Simulation summary

| Crystal | Space group | Case | Method | Remark | Result |
|---|---|---|---|---|---|
| Ag₂InGaSe₂Te₂ | C2 | - | LDA | doubtful: it includes the strain energy of another functional's geometry | formation energy per atom -0.25 eV per atom |
| Mn₂Ge | P6₃/mmc | +1% biaxial strain in the (0001) plane, other dimensions held | HSE | - | electronic DOS in a window of about ±0.2 eV centered on the Fermi energy 0.609 states/eV per atom; spin polarisation in the vicinity of the Fermi level -49.20 %; largest local spin magnetic moment μ_spin 4.287 μB |
| RuPt | P4/nmm | - | rSCAN | - | electronic DOS in a window of about ±0.2 eV centered on the Fermi energy 0.827 states/eV per atom; Fermi velocity averaged over the Fermi surface 5.585 10⁵ m/s |
| Al₂In₂PAsSb₂ | Cm | -1.5% uniaxial strain along [100], other dimensions held | HSE | - | theoretical minimum direct band gap 0.485 eV; E(ε) − E(0) 2.332 meV atom⁻¹; tension-positive uniaxial stress -1.797 GPa |